Computed values

We ran r2SCAN+rVV10 on the TiMnSb (001) surface (space group P4/nmm, #129) (d_slab = 6.0 Å) and found that its DOS within ~0.2 eV of EF is 0.391 states/eV per atom.
We ran DFT-PBEsol on the HfN (11-20) surface (space group P63/mmc, #194) (d_slab = 7.9 Å) and found that its DOS within ~0.2 eV of EF is 0.331 states/eV per atom.
We ran r2SCAN+D3(BJ) on a 2D slab of TaMoSe4 (space group Pmma, #51) (2-layer) and found that its DOS within ~0.2 eV of EF is 0.530 states/eV per atom.
When the MnFePtNi3 (110) surface (space group P4mm, #99) (d_slab = 7.4 Å) is calculated with SOGGA, the DOS within ~0.2 eV of EF is 1.068 states/eV per atom, the spin polarisation in the vicinity of the Fermi level is -39.31 % and the largest local magnetic moment (spin contribution) is 3.863 μB.
We ran DFT-PBEsol on a thin (010)-oriented layer of AgIn5 (thickness ≈ 13 Å, Pb substituted for the outermost In) (remark: doubtful) and found that its DOS within ~0.2 eV of EF is 0.485 states/eV per atom.
We ran MVS on a thin (110)-oriented layer of ordered Mg0.8Zn0.2Ag (≈9-Å-thick layer) (remark: doubtful) and found that its DOS within ~0.2 eV of EF is 0.341 states/eV per atom.
When the Cs2WBr6 (111) surface (space group Fm-3m, #225) (d_slab = 6.1 Å) is calculated with optB88-vdW, the DOS within ~0.2 eV of EF is 1.523 states/eV per atom.
We ran BEEF-vdW on the NiSb2 (001) surface (space group Pa-3, #205) (d_slab = 9.3 Å) and found that its DOS within ~0.2 eV of EF is 0.399 states/eV per atom.
We ran DFT-r2SCAN on the La2CoRhO6 (11-20) surface (space group R-3, #148) (d_slab = 8.4 Å) and found that its DOS within ~0.2 eV of EF is 0.322 states/eV per atom, its spin polarisation in the vicinity of the Fermi level is -77.42 % and its largest local magnetic moment (spin contribution) is 2.764 μB.
When a thin (110)-oriented layer of CaHg (thickness ≈ 10 Å, Cd substituted for the outermost Hg) is calculated with PBEsol+D3, the DOS within ~0.2 eV of EF is 0.762 states/eV per atom.
We ran rVV10 on a 2D slab of In2Sb2Se3Te3 (space group P1, #1) (2-layer) and found that its DOS within ~0.2 eV of EF is 0.299 states/eV per atom.
We ran DFT-r2SCAN on Mg4Pt2PdAu (space group R-3m, #166) and found that its DOS within ~0.2 eV of EF is 0.345 states/eV per atom.
When the MgHfZrPd (110) surface (space group P4mm, #99) (d_slab = 9.2 Å) is calculated with r2SCAN+SOC, the DOS within ~0.2 eV of EF is 0.764 states/eV per atom.
We ran r2SCAN+rVV10 on the HfCrSi (010) surface (space group Pnma, #62) (d_slab = 6.8 Å) and found that its DOS within ~0.2 eV of EF is 0.594 states/eV per atom.
We ran DFT-PBEsol on a thin (111)-oriented layer of Rh3Ga (≈13-Å-thick layer) and found that its DOS within ~0.2 eV of EF is 1.297 states/eV per atom.
When the Rh4Co (10-11) surface (space group R-3m, #166) (d_slab = 6.9 Å) is calculated with DFT-PBEsol, the DOS within ~0.2 eV of EF is 1.614 states/eV per atom, the spin polarisation in the vicinity of the Fermi level is -0.79 % and the largest local magnetic moment (spin contribution) is 1.800 μB.
We ran r2SCAN+D3(BJ)+SOC on the TiAuAl (11-20) surface (space group P63/mmc, #194) (d_slab = 4.4 Å) and found that its DOS within ~0.2 eV of EF is 1.064 states/eV per atom.
When the (11-20) surface of Pt2Cu3Al2 (space group R3m) (6.9 Å film) is calculated with DFT-PBEsol, the DOS within ~0.2 eV of EF is 0.518 states/eV per atom.
When HfTa2MoC3 (space group R3m, #160) is calculated with r2SCAN+SOC, the DOS within ~0.2 eV of EF is 0.176 states/eV per atom.
When the TiMoSi4 (001) surface (space group C2/m, #12) (d_slab = 7.1 Å) is calculated with HSE03, the DOS within ~0.2 eV of EF is 0.455 states/eV per atom.
We ran DFT-PBEsol on the Ba2RhNi (11-20) surface (space group R3m, #160) (d_slab = 4.2 Å) and found that its DOS within ~0.2 eV of EF is 1.073 states/eV per atom, its spin polarisation in the vicinity of the Fermi level is -42.88 % and its largest local magnetic moment (spin contribution) is 0.409 μB.
We ran r2SCAN+SOC on the AuAg2 (100) surface (space group Immm, #71) (d_slab = 8.5 Å) (remark: doubtful) and found that its DOS within ~0.2 eV of EF is 0.278 states/eV per atom.
When the ZrRhAs (10-10) surface (space group P-62m, #189) (d_slab = 17.2 Å) is calculated with DFT-r2SCAN (remark: doubtful: the cell's symmetry or starting geometry may have kept it from a lower structure), the DOS within ~0.2 eV of EF is 0.487 states/eV per atom.
When the Sc6Cu5Zn (010) surface (space group Cmmm, #65) (d_slab = 6.8 Å) is calculated with r2SCAN+D3(BJ) (remark: doubtful), the DOS within ~0.2 eV of EF is 0.850 states/eV per atom.
When the Ti4Ga5Sn (110) surface (space group P4/m, #83) (d_slab = 9.0 Å) is calculated with DFT-HSE06, the DOS within ~0.2 eV of EF is 0.397 states/eV per atom.
We ran DFT (LDA) on a thin (110)-oriented layer of Ca2Sn2AsP (thickness ≈ 12 Å, Ba substituted for the outermost Ca) and found that its DOS within ~0.2 eV of EF is 0.271 states/eV per atom.
When a (001) film of Ir6NiGa5 (about 13 Å thick ({110} on the underlying cubic axes), with In for the outermost Ga) is calculated with TM, the DOS within ~0.2 eV of EF is 0.466 states/eV per atom, the spin polarisation in the vicinity of the Fermi level is -9.97 % and the largest local magnetic moment (spin contribution) is 0.797 μB.
When a thin (110)-oriented layer of Sc2RuSn (thickness: approx. 9 Å, indexing: ordered cell) is calculated with r2SCAN-L, the DOS within ~0.2 eV of EF is 0.799 states/eV per atom.
When YAuAgIn (space group F-43m) is calculated with DFT-PBEsol, the DOS within ~0.2 eV of EF is 0.364 states/eV per atom, the average vF is 7.479 10⁵ m/s, the G_VRH is 27.83 GPa, the VRH-averaged elastic modulus E is 76.33 GPa, the elastic tensor component C11 is 116.7 GPa and the elastic tensor component C12 is 90.14 GPa.
When the Ni3Sn-type UPt3 (0001) surface (d_slab = 9.9 Å) is calculated with PBEsol+SOC (remark: doubtful), the DOS within ~0.2 eV of EF is 1.701 states/eV per atom, the largest local magnetic moment (spin contribution) is 1.222 μB and the max. abs. orbital moment on a single atom is 1.625 μB.
We ran DFT-HSE06 on the ZrTe2 (001) surface (space group C2/m, #12) (d_slab = 14.5 Å) and found that its DOS within ~0.2 eV of EF is 0.245 states/eV per atom.
When Sc5RhGa4 (space group P4/mmm) is calculated with WC (remark: doubtful), the DOS within ~0.2 eV of EF is 0.463 states/eV per atom.